First-principles data

(100) TiIn₂ surface in Cmmm, No. 65, 8.5 Å thick
functional: SevenNet-0 (machine-learned potential)
surface energy γ: 0.79 J/m2

(100) SrScIn surface in P4/nmm, No. 129, 7.4 Å thick
functional: PBEsol
work function φ: 3.27 eV

Sc₅Ni₂Bi in I4/mcm, No. 140
functional: r2SCAN
lattice constant a: 6.970 Å
c: 13.52 Å

La3RhPt2In3 in P-62m, (10-10) surface, 6.6 Å film
functional: PBEsol
computed E_g: 0.00 eV